First-principles data

MnFePtCo (P4mm), (110) surface, 8.2 Å film
functional: GGA-PBE
γ_surf: 1.9 J/m^2

ordered Hf0.5Ti0.5O2 (P2/c), (001) surface plane, d_slab = 10.2 Å
functional: SevenNet-0 (machine-learned potential)
γ_surf: 1.1 J/m^2

Fe6LiGe4 (R-3m), (0001) surface plane, d_slab = 12.7 Å
functional: GGA-PBEsol
remark: not the ground state
γ_surf: 1.7 J/m^2

Cs2AuCuO2 (C2/m), (010) surface, 11.6 Å film
functional: GGA-PBEsol
γ_surf: 0.2 J/m^2

VSiC2 (P3m1), (11-20) surface plane, d_slab = 6.3 Å
functional: PET-OMat-S (machine-learned potential)
γ_surf: 2.2 J/m^2

InSc2Y2N5 (C2/m), (100) surface plane, d_slab = 9.6 Å
functional: r2SCAN+SOC
remark: doubtful: it includes the strain energy of another functional's geometry
γ_surf: 2.9 J/m^2

ordered NbAs0.5P0.5 (Pc), (010) surface plane, d_slab = 4.8 Å
functional: GGA-PBEsol
γ_surf: 2.0 J/m^2

In3PAs2 (C2), (100) surface, 18.9 Å film
functional: SCAN
remark: doubtful: it includes the strain energy of another functional's geometry
γ_surf: 0.6 J/m^2

RuZrN2 (R-3m), (11-20) surface plane, d_slab = 10.0 Å
functional: PET-OMat-S (machine-learned potential)
γ_surf: 2.4 J/m^2

bcc Nb, (110) surface plane, d_slab = 11.7 Å
functional: EAM (force field)
γ_surf: 2.0 J/m^2
observed: Nb (Im-3m): mean surface energy = 2.1 J/m² (high temperature, printed temperature unit doubtful)

orthorhombic perovskite ScLaO3, (001) surface plane, d_slab = 11.3 Å
functional: MACE-MPA-0 (machine-learned potential)
γ_surf: 1.1 J/m^2

Al4CuPt (Cmme), (110) surface plane, d_slab = 6.7 Å
functional: r²SCAN
remark: doubtful: it includes the strain energy of another functional's geometry
γ_surf: 1.2 J/m^2

Al4CuRu (R-3m), (11-20) surface plane, d_slab = 8.2 Å
functional: GGA-PBE
remark: doubtful: it includes the strain energy of another functional's geometry
γ_surf: 1.3 J/m^2

AgPt3Au2 (C2), (100) surface, 9.3 Å film
functional: MACE-MPA-0 (machine-learned potential)
γ_surf: 1.0 J/m^2

SnS (Pnma), (010) surface plane, d_slab = 6.0 Å
functional: PET-MAD-S 1.6 (machine-learned potential)
γ_surf: 0.5 J/m^2

B2 YMg, (110) surface plane, d_slab = 8.1 Å
functional: SevenNet-0 (machine-learned potential)
γ_surf: 0.6 J/m^2

ZnMg2O3 (Immm), (001) surface plane, d_slab = 4.5 Å
functional: GGA-PBEsol
remark: doubtful: it includes the strain energy of another functional's geometry
γ_surf: 2.3 J/m^2

AlGa2NP2 (P3m1), (11-20) surface plane, d_slab = 7.3 Å
functional: PBE+D3(BJ)
remark: doubtful: it includes the strain energy of another functional's geometry
γ_surf: 0.8 J/m^2

PdPtGe2 (P21/m), (010) surface plane, d_slab = 5.5 Å
functional: DFT-LDA
remark: doubtful: it includes the strain energy of another functional's geometry
γ_surf: 1.5 J/m^2

Th3B2C3 (P2/m), (110) surface plane, d_slab = 13.0 Å
functional: SevenNet-l3i5 (machine-learned potential)
γ_surf: 0.9 J/m^2

CaSO4 (F-43m), (110) surface plane, d_slab = 6.0 Å
functional: r²SCAN
remark: doubtful: it includes the strain energy of another functional's geometry
γ_surf: 0.2 J/m^2

Ni2Co3Si10 (C2/m), (001) surface plane, d_slab = 8.0 Å
functional: r2SCAN+rVV10
remark: doubtful: it includes the strain energy of another functional's geometry
γ_surf: 2.3 J/m^2

CoGe2 (P-3m1), (10-10) surface plane, d_slab = 7.9 Å
functional: MACE-MPA-0 (machine-learned potential)
γ_surf: 0.6 J/m^2

ZrN (P63/mmc), (10-10) surface plane, d_slab = 8.2 Å
functional: DFT-LDA
remark: doubtful: it includes the strain energy of another functional's geometry
γ_surf: 2.6 J/m^2